| formula | symmetry | system | functional | remark | result |
|---|---|---|---|---|---|
| monoclinic HfO2 | - | arsenic at the oxygen position, O site with Hf coordination number 3 and average bond distance 2.08 Å, supercell moment 0 μB for charge +3, 1 μB for charge +2, metastable atomic arrangement for charge +3 | DD-r2SCAN | it has rearranged away from the named sites; one charge is never the lowest (negative U); the host also self-traps holes; such values missed their lab check | Eem for hole capture at q = +2 (vertical, if radiative) 1.46 eV; E_opt (vertical), hole photoionization to the valence band from charge +3 4.88 eV |
| regular gallium-oxygen bond near the interface of amorphous HfO2 on amorphous InGa3Zn2O8 | - | 1.6 Å into the amorphous InGa3Zn2O8 from interface 2, total charge 0, reaction: among the atoms of Ga-O + H2, a step that breaks Ga-O, In-O, In-O, Hf-O, Hf-H and H-H and forms In-H, O-Hf and O-H | HSE06 + transition-state theory with a kT/h prefactor | one path at one site in one model; a more direct path may be much lower; the products have a lower arrangement; not checked against measurements | log10 of the reverse-reaction rate per second with zero-point vibrational energy correction, 125 °C 10.9; log10 of the reverse-reaction rate per second with zero-point vibrational energy correction, 400 °C 11.9 |
| P at the Σ13 (431)[-111] symmetric tilt grain boundary in bcc Mo | - | substituting for Mo 1.7 Å from the boundary plane, one solute atom per 1.01 nm² | r²SCAN | this method missed its lab check | segregation energy relative to a substitutional site in bulk Mo (negative = favorable segregation) -1.14 eV |
| alpha-quartz SiO2 | P3221, trigonal | defect pair of carbon at the silicon position and phosphorus at the silicon position, charge 0, spin 1/2, about C1 symmetry, nucleus: O with 2 Si at 1.60 Å, 2.89 Å from the atom with the most spin | DD-PBE0 on HSE06 geometries | this charge is never the stable one | ¹⁷O isotropic hyperfine coupling constant -19.8 MHz; electron–nuclear dipolar coupling constant T for ¹⁷O (A∥ = A_iso + 2T) -2.69 MHz; ¹⁷O quadrupolar coupling constant CQ -5.63 MHz; integrated spin magnetization in the atom's Voronoi volume 0.026 electrons |
| Zn(hfac) adsorbed on Rh(111) | - | hfac: hexafluoroacetylacetonate | r2SCAN+rVV10//rev-vdW-DF2 | the same calculation in rev-vdW-DF2 missed its lab check; the slab's lower magnetic state isn't used | formation energy referenced to solid Zn and gas-phase H2O, CH4, HF and H2 7.84 eV |
| otherwise clean Ge(001)-2×1, strained by −3.0% in its plane | - | reaction H* + H* → H2(g) (recombinative desorption) at neighbouring atoms of two dimers in one row (Ge-H and Ge-H), 2.41 nm² cell | transition-state theory on RPBE//r2SCAN+rVV10 | r2SCAN+rVV10 missed its lab check on barriers; a state with two lone dangling bonds may have a lower, spin-polarized form | log10 of the rate coefficient for crossing the barrier, in s⁻¹, at 300 °C 6.4; log10 of the rate coefficient for crossing the barrier, in s⁻¹, at 400 °C 7.5; log10 of the rate coefficient for crossing the barrier, in s⁻¹, at 500 °C 8.4 |
| reaction Ru(Me-amd)* → Ru(CH3NC(CH2)NCH3)* + H* on Ru(10-11) | - | Me-amd: N,N'-dimethylacetamidinate | harmonic transition-state theory on RPBE//rev-vdW-DF2 | - | lg(k_fwd/s⁻¹) at 200 °C 10.2; lg(k_fwd/s⁻¹) at 300 °C 10.7; lg(k_fwd/s⁻¹) at 400 °C 11.0; common logarithm of the rate constant of the back reaction in s⁻¹ per site, at 300 °C and unit coverages 6.7 |
| a-In–Ga–Zn–O with cation ratio In:Ga:Zn = 2:1:2 | - | Zn atom (bonded to 4 O; 3.90 Å from the defect) at interstitial H (charge -1; as H on metal; nearest metals Zn at 1.8 Å, In at 1.8 Å, Zn at 3.0 Å, Ga at 3.0 Å and In at 3.0 Å) | HSE06 on r2SCAN geometries | such values missed their lab check; a learned potential made the glass; usually not the lowest form at this charge; includes a lasting rearrangement of the glass; the sign means little, as η is near 1 | nuclear quadrupole coupling constant C_Q of ⁶⁷Zn -17.6 MHz |
| S-for-Si substitution at the Σ5 (310)[001] STGB of fluorite CoSi2 | - | solute concentration at the boundary of 1 atom/0.89 nm² | GGA-PBEsol | not checked against measurements | energy change on moving the solute from a substitutional site in bulk CoSi2 to the most stable segregation site -1.25 eV |
| hydrogen interstitial (H_i) in amorphous Ga2O3 | - | site with 2 Ga neighbours, averaged over 14 sites | HSE | a learned potential made the glass; not checked against measurements | lowest activation energy for one-step transfer of H from metal to oxygen forming OH, charge -1 1.48 eV |
| ZnInGaO4 | R3m, rhombohedral | arsenic at the gallium position, ordered host, 1×10²⁰ defects per cm³ in charge state 0 | PBEsol (partly with r2SCAN force constants) + T-matrix and Boltzmann transport | the same calculation in r2SCAN missed its lab check; the real, disordered material conducts heat much less well | in-plane (⊥ c) lattice thermal conductivity at room temperature 18.3 W m-1 K-1; κph(300 K) along c 15.2 W m-1 K-1 |
| 4H-SiC | P63mc, hexagonal | silicon-site vacancy, at the h site of Si, total magnetic moment 2 μ_B for q = 0 and 3 μ_B for q = -1, metastable configuration for q = 0 | HSE | may be a broken-symmetry spin state; such barriers missed their lab check, and real ones can be far lower | classical hole trapping barrier from configuration-coordinate potential energy curves, defect charge -1 before capture 1.11 eV; nonradiative hole capture barrier in the Marcus approximation, charge state -1 before capture 1.06 eV |
| single H trapped at an O vacancy in amorphous In–Ga–O with an In:Ga cation ratio of 1:2 | - | +1 charge state, H–Ga and H–In bond lengths 1.60 and 1.94 Å, shortest H···O distance 2.62 Å | r²SCAN | a learned potential made the glass; this method's wavenumbers just missed their lab check | ω_max of H (harmonic) 1893 cm^-1; Bader atomic charge of H -0.45 e |
| clean W(110) surface after addition of 7.1 O/nm² | - | recoil ejection of O from the surface, outermost O atom with 3 O-W bonds to the surface, recoil along the outward surface normal, 0.85 nm² cell, 0 K | r²SCAN | - | mean length of its O-W bonds to the surface (before the kick) 2.06 Å; Bader charge on the kicked O atom before the kick -1.04 e; mean partial charge from Bader analysis on the tungsten attached to it before momentum transfer 0.49 e |
| hydroxylated monoclinic ZrO2(-111), with 4.5 bridging OH per nm² | - | reaction Ru(tmm)(CO)3 → Ru(tmm)(CO)2* + CO (Ru(tmm)(CO)3 = tricarbonyl(trimethylenemethane)ruthenium) at a full inhibitor layer of acetic acid (bound by AcOH + OH* → C2H3O2* + H2O; 4.5 per nm²), 1.33 nm² cell, gas at 10 Pa | transition-state theory on optB88-vdW//r2SCAN+rVV10 | not checked against measurements; from a constrained structure, not a true saddle; with estimated vibrations | log10 of the forward rate constant from the adsorbed state (s⁻¹) at 250 °C -21.5 |
| a-Hf2Si2O5N2 | - | reaction Si-N + NH3 → Si-NH2 + H-N of one molecule with one Si-N bond, one typical site, r(Si–N) = 1.69 Å, CN of attacked Si = 2 O + 2 N, CN of leaving N = 3 Si, θ(Si–N–Si) = 120°, 151° from the reacting bond | r2SCAN on r2SCAN+rVV10 geometries | not checked against measurements; a learned potential made the glass; other bonds change too; the search is unsure in glasses with a metal | encounter complex energy relative to the infinitely separated molecule and glass -1.32 eV |
| S substituting for Ti at the coincidence interface of C54 TiSi2(001) with Ti-terminated TiN(111) | - | substituting for Ti 0.5 Å from the interface plane, one solute atom per 1.38 nm², matched at 7:19 surface cells, rotated by 4.2°, TiN strained by -3.1% and -3.6%, with a the shortest axis and c the longest | r²SCAN | not checked against measurements; an idealized interface, with no sites tried inside the TiN; may not be fully relaxed; the host has moments that may be an artifact; the interface was relaxed in a higher electronic state; the solute relaxes over 1 Å off that site | solute segregation energy, referenced to a substitutional site in bulk TiSi2 (negative values favour segregation) -2.42 eV |
| Cl_O in amorphous Ga-Zn oxide (Ga:Zn = 1:1) | - | O site, pre-defect bonds 1.83/1.88 Å to Ga and 1.99 Å to Zn, EF = EC, vs. ½Cl2 and ½O2 | HSE | a learned potential made the glass; not checked against measurements; one site in one model; includes a lasting rearrangement of the glass | energy required to form the defect in charge state +1 2.69 eV |
| tetragonal SrTiO3 | I4/mcm | vacancy of O, charge +2, on the O site with 2 Ti at 1.96 Å and 4 Sr at 2.76 Å, atom: O with 2 Ti at 1.78 to 2.08 Å and 4 Sr at 2.78 to 2.83 Å, 3.9 Å from the defect | HSE06 ΔSCF on r2SCAN geometries | such values missed their lab check | O 1s XPS chemical shift vs. the equivalent site in the defect-free crystal 0.84 eV; O 1s binding energy minus its site-averaged value in the defect-free lattice 0.85 eV |
| theta-Al2O3 | C2/m, monoclinic | hafnium at the aluminum position, minimum-energy configuration at every charge state | HSE | the supercell may bias an open shell's anisotropy; not checked against measurements | defect level E(+1/0) − Ev, hydrostatic strain with ΔV/V₀ = -1.5% 5.681 eV; defect level E(+1/0) − Ev, hydrostatic strain with ΔV/V₀ = +1.5% 5.646 eV; defect level E(+1/0) − Ev, (001) biaxial strain of -2% 5.801 eV; defect level E(+1/0) − Ev, (001) biaxial strain of +2% 5.536 eV; CTL (+1/0) referenced to the valence band edge at -1% strain, uniaxial loading along [100] 5.686 eV; CTL (+1/0) referenced to the valence band edge at +1% strain, uniaxial loading along [100] 5.643 eV |
| extra carbon atom in an interstitial position near the SiO2/SiC(11-20) boundary (4H polytype) | - | in a-SiO2, 2.2 Å from interface 1, bonded to 1 O + 1 Si for q = +2 and 1 O + 2 Si for q = -2 | r²SCAN | one site in one model; includes a wider rearrangement of the stack; the same calculation in HSE06 missed its lab check | Hubbard U of the defect level, U_eff, with q = 0 as the middle charge state 2.90 eV |
| gaseous MoOI2⁺ | - | doublet, cation of: diiodooxomolybdenum | ωB97X-D3(BJ) | - | Mo–O distance 1.620 Å; Mo–I distance (center to ligand) 2.486 Å; I–Mo–I angle 112 deg; I–Mo–O angle 111 deg |
| HfZrO4 | Pc, monoclinic | defect pair of silicon at the hafnium position and an oxygen-site vacancy, alloy with ordered site occupancies, energetically preferred defect structure taken separately for each charge | r²SCAN | the supercell may bias an open shell's anisotropy; not checked against measurements | dΔE_f/dε for (001) in-plane biaxial strain (positive in tension), q = -1, εF = 0 at the VBM -45 meV/%; strain derivative of the defect formation energy under uniaxial tension along [100], charge state -1, Fermi level at the VBM 20 meV/% |
| AlSb | F-43m, cubic | molybdenum at the aluminum position | HSE | spin-orbit coupling matters here, and is left out; less sure for a partly filled d or f shell; a charge may not be stable | (1-/2-) CTL above the VBM 1.50 eV; (1-/2-) CTL below the CBM 0.26 eV |
| Si–Si cleavage through H3PO4-assisted water attack on SiH(SiH3)2-SiH3 (a molecular model of silicon) in aqueous solution | - | with 3 extra explicit water molecules and 1 M etchant, via an associative route | ωB97M-V/C-PCM//B3LYP-D4 | this method missed its lab check | complexation free energy at 25 °C (reactant complex minus separated reactants) 35.5 kJ mol⁻¹; Gibbs free energy change for forming the intermediate adduct from the separated reactants at 25 °C 156.8 kJ mol⁻¹; Gibbs energy ΔG of the second TS (silicon–silicon bond cleavage and hydrogen transfer) relative to the separate reactants at 25 °C 171.3 kJ mol⁻¹; ΔG of the product complex vs. separated reactants (25 °C) -18.6 kJ mol⁻¹ |
| gas-phase reaction MoOF4 → MoF4 + O | - | - | PBE0-D3(BJ) | - | d(Mo-O) to the leaving ligand in the reactant 1.636 Å; total Mayer-Wiberg bond order to the leaving ligand 2.00; relaxed force constant of the breaking bond 984 N/m; Bader charge of the leaving ligand in the reactant -0.69 e; bond snapping energy (electronic, unrelaxed fragments) 702 kJ mol⁻¹ |
| first transition state for hydrolysis of the Ge-Si bond of the SiGe cluster model Ge(OH)2F-SiH3 in aqueous solution | - | 3 further explicit waters, in pure water, associative path; at this point: Ge-O forms and 2 H transfers | B3LYP-D4/C-PCM | - | Ge–Si(leaving group) distance 2.393 Å; imaginary frequency (absolute value) 505 cm^-1; length of the forming Ge–O bond 1.962 Å; entering group–reaction centre–leaving group angle 98 deg |
| tetragonal BaTiO3 | P4mm | Cu on Ti's site, with the pure elements as reservoirs | rev-vdW-DF2 with HSE06 band edges | the perfect host is probably unstable at 0 K; not checked against measurements | defect formation energy E^f for a mid-gap Fermi level 8.56 eV; lowest-formation-energy charge state at midgap -2 e |
| the gas-phase reaction AuMe3(PMe3) → AuMe2(PMe3) + Me | - | - | ωB97M-V//PBE0-D3(BJ) | not checked against measurements | enthalpy of bond dissociation at 298 K 244.4 kJ mol⁻¹; ΔG (298 K, 1 bar) 190 kJ mol⁻¹; ΔG (500 K, 1 bar) 153 kJ mol⁻¹; ΔG (700 K, 1 bar) 116 kJ mol⁻¹ |
| SiMe3Cl adsorbed on bare θ-TaN(0001), ending in Ta | - | coverage 1.12 per nm², reacted: split into SiC2H6 (on Ta), CH3 (on Ta) and Cl (on Ta), 1 Si-C and 1 Si-Cl bonds opened | r2SCAN+rVV10 | this method missed its lab check; the surface is metastable, as it has a lower form; other products may be lower | energy change on reactive adsorption of the gas-phase molecule (negative if exothermic) -3.77 eV |
| free-standing (110) film of 8 cation layers cut from zinc blende (F-43m) AlN | - | indexing cell: 4.4 × 4.4 × 4.4 Å, adsorbates: none | r2SCAN+rVV10 | not checked against measurements | average surface M–N_3c bond length 1.81 Å; avg. Bader charge of surface N (CN = 3) -2.34 e |
| Si(100)-(2×1), with one Cl on each dimer atom | - | C atom (in CH3; bonded to 3 H, and to Si of the surface) of reacted AlMe2(OiPr) (split into C4H10AlClO (with Cl from the slab, with no bond to the surface) and CH3 (on Si)), coverage 0.85 per nm² | HSE06 ΔSCF on r2SCAN+rVV10 geometries | not checked against measurements; other products may be lower | C 1s core-electron binding energy shift (ΔCEBE) relative to C attached to 3 H and Al in an isolated (CH3)2AlOCH(CH3)2 molecule -0.27 eV |